First-principles data

Within HSE12, trigonal TlPtAsO6 (#149) is found to have a calculated smallest direct gap of 2.510 eV.

triclinic TaVS5 (#2) was studied in AM05 (remark: doubtful: it includes the strain energy of another functional's geometry), where its formation energy equals -0.8 eV per atom.